Task: estimate the DFT-r2SCAN result for a defect pair of substitutional phosphorus on the silicon site and an oxygen vacancy (P(Si)–V(O)) in α-quartz silicon(IV) oxide (N↑ − N↓ equivalent to 0 μB at q = +3 and 1 μB at q = +2, higher-lying local minimum at q = +3) (remark: the pair isn't bound at some charges; an unsure charge correction; one charge would lose its carrier to a band).
Answer: mass-weighted atomic displacement between the relaxed +3 and +2 charge states 4.11 amu^½ Å and largest single-atom relaxation between charge states +3 and +2 0.57 angstrom

Task: estimate the DD-r²SCAN result for hafnium on a lattice site (Hf(C)) in cubic diamond (carbon) (total magnetization (μB): 0 for q = 0, 1 for q = -1).
Answer: mass-weighted atomic displacement between the relaxed 0 and -1 charge states 5.85 amu^½ Å and largest single-atom relaxation between charge states 0 and -1 0.41 angstrom

Q: What does DFT-r2SCAN give for interstitial H next to interstitial H in monoclinic HfO2 (P21/c) (net spin 0 μB at charge 0 and 1 μB at charge -1) (remark: one charge is never the lowest (negative U); one charge would lose its carrier to a band)?
A: The mass-weighted atomic displacement between the relaxed 0 and -1 charge states is 2.23 amu^½ Å and the largest single-atom relaxation between charge states 0 and -1 is 0.91 angstrom.

Q: What does DFT-HSE06 give for substitutional aluminum on the silicon site (Al(Si)) in disilicon dinitride oxide (Cmc2_1) (total magnetization (μB): 2 for q = +1, 1 for q = 0)?
A: The mass-weighted atomic displacement between the relaxed +1 and 0 charge states is 1.26 amu^½ Å and the largest single-atom relaxation between charge states +1 and 0 is 0.12 angstrom.

Q: What does HISS give for a vacancy of In in InGaZnO4 (P2/m) (with its cations ordered, on the In site with 6 O neighbours at a mean 2.19 Å, net spin 1 μB at charge -2 and 0 μB at charge -3)?
A: The mass-weighted atomic displacement between the relaxed -2 and -3 charge states is 3.15 amu^½ Å and the largest single-atom relaxation between charge states -2 and -3 is 0.20 angstrom.

Q: What does DFT-HSE06 give for Co on Zr's site in monoclinic ZrO2 (P21/c) (net spin 5 μB at charge 0 and 4 μB at charge -1)?
A: The mass-weighted atomic displacement between the relaxed 0 and -1 charge states is 2.93 amu^½ Å and the largest single-atom relaxation between charge states 0 and -1 is 0.26 angstrom.

Task: estimate the DFT-HSE06 result for substitutional beryllium on the gallium site (Be(Ga)) in gallium mononitride (total magnetization (μB): 1 for q = 0, 0 for q = -1) (remark: this level is far from its measurements).
Answer: mass-weighted atomic displacement between the relaxed 0 and -1 charge states 2.79 amu^½ Å and largest single-atom relaxation between charge states 0 and -1 0.44 angstrom

Q: What does DD-r²SCAN give for substitutional rhodium on the aluminum site (Rh(Al)) in alpha-aluminum(III) oxide (R-3c) (total magnetization (μB): 0 for q = 0, 1 for q = -1)?
A: The mass-weighted atomic displacement between the relaxed 0 and -1 charge states is 1.57 amu^½ Å and the largest single-atom relaxation between charge states 0 and -1 is 0.19 angstrom.

Q: What does DD-r²SCAN give for interstitial cobalt (Co(i)) in 4H-carborundum (N↑ − N↓ equivalent to 2 μB at q = +1 and 1 μB at q = 0, higher-lying local minimum at q = 0) (remark: one charge is never the lowest (negative U))?
A: The mass-weighted atomic displacement between the relaxed +1 and 0 charge states is 5.89 amu^½ Å and the largest single-atom relaxation between charge states +1 and 0 is 0.73 angstrom.

Q: What does DFT-r2SCAN give for interstitial tantalum (Ta(i)) in elemental silicon (total magnetization (μB): 3 for q = +2, 2 for q = +1) (remark: the spin is unsure)?
A: The mass-weighted atomic displacement between the relaxed +2 and +1 charge states is 0.85 amu^½ Å and the largest single-atom relaxation between charge states +2 and +1 is 0.05 angstrom.

Task: estimate the DFT-r2SCAN result for substitutional manganese on the lanthanum site (Mn(La)) in A-type lanthanum sesquioxide (total magnetization (μB): 2 for q = +2, 3 for q = +1) (remark: one charge is never the lowest (negative U)).
Answer: mass-weighted atomic displacement between the relaxed +2 and +1 charge states 2.98 amu^½ Å and largest single-atom relaxation between charge states +2 and +1 0.25 angstrom

Q: What does DD-r²SCAN give for a silicon vacancy (V(Si)) in beta-trisilicon tetranitride (total magnetization (μB): 1 for q = -1, 0 for q = -2)?
A: The mass-weighted atomic displacement between the relaxed -1 and -2 charge states is 1.43 amu^½ Å and the largest single-atom relaxation between charge states -1 and -2 is 0.24 angstrom.

Q: What does DD-r²SCAN give for a defect pair of substitutional oxygen on the phosphorus site and substitutional zinc on the gallium site (O(P)–Zn(Ga)) in gallium monophosphide (total magnetization (μB): 1 for q = -1, 0 for q = -2) (remark: one charge is never the lowest (negative U); the pair isn't bound at some charges)?
A: The mass-weighted atomic displacement between the relaxed -1 and -2 charge states is 9.17 amu^½ Å and the largest single-atom relaxation between charge states -1 and -2 is 0.90 angstrom.

Q: What does DFT-HSE06 give for hydrogen interstitial close to the amorphous HfO2/amorphous In3GaZn2O8 interface (0.1 Å inside a-HfO2 from interface 2, coordinated by 1 O (q = +1) or by 1 Hf and 1 In (q = -1)) (remark: one site in one model; a metastable level; its depth differs with its charge; this method missed its lab check; includes rebonding)?
A: The ΔQ between the relaxed geometries of charge states 0 and -1 is 7.6 amu^½ Å.

Q: What does DFT-HSE06 give for interstitial H near the interface of SiO2 on the polar faces of 4H-SiC (2.4 Å into the 4H-SiC from interface 2, the C face, (000-1), of 4H-SiC against SiO2, bonded to 1 C + 1 Si at charge +1, bonded to 1 C at charge -1) (remark: one site in one model; this method missed its lab check; includes rebonding)?
A: The ΔQ between the relaxed geometries of charge states +1 and 0 is 4.7 amu^½ Å.

Q: What does DFT-HSE06 give for N on Al's site in wurtzite AlN (P63mc) (net spin 0 μB at charge +2 and 1 μB at charge +1)?
A: The mass-weighted atomic displacement between the relaxed +2 and +1 charge states is 3.47 amu^½ Å and the largest single-atom relaxation between charge states +2 and +1 is 0.54 angstrom.

Q: What does DFT-HSE06 give for substitutional palladium on the silicon site (Pd(Si)) in zinc-blende SiGe (ordered alloy, total magnetic moment 1 μB for q = -1 and 0 μB for q = -2) (remark: the spin is unsure)?
A: The mass-weighted atomic displacement between the relaxed -1 and -2 charge states is 3.60 amu^½ Å and the largest single-atom relaxation between charge states -1 and -2 is 0.22 angstrom.